DFT results

Crystal, Space group, Case, Functional, Remark, Highest phonon wavenumber at q = 0 (without LO–TO splitting) [cm-1]
Li4Sr3SnPbN6, Cm, on the lattice of Li4Sr3SnGeN6, r2SCAN, without LO-TO splitting, 778
AgZn2InSe4, I-42m, -, PET-OMat-S+D3(BJ) (machine-learned potential), without LO-TO splitting, 219
BaSr3Pd, I4mm, -, PBEsol, without LO-TO splitting, 135
ScNi5, Cmmm, -, MACE-MPA-0 (machine-learned potential), without LO-TO splitting, 256
MgCu2SiSeTe3, Cm, "+2.25% biaxial strain in the (001) plane, other dimensions held", r2SCAN, without LO-TO splitting, 351
Zn2Mg2SeTe3, R3m, +2% [11-20] uniaxial strain, r2SCAN, without LO-TO splitting, 289
chalcopyrite-type zinc tin diphosphide, -, -, r2SCAN, without LO-TO splitting, 356
GeSi7, Cm, on the lattice of SnSi7, r2SCAN, without LO-TO splitting, 478
YHBr2, P63/mmc, -, LDA, without LO-TO splitting, 1198
rock salt yttrium(III) nitride, Fm-3m, sheared by +1.2% between the [001] and [110] axes, MACE-MPA-0 (machine-learned potential), without LO-TO splitting, 199
MgZnO2, R-3m, -, PBEsol, without LO-TO splitting, 533
GaAl2BN4, I-42m, -, PET-OMAD-S (machine-learned potential), without LO-TO splitting, 793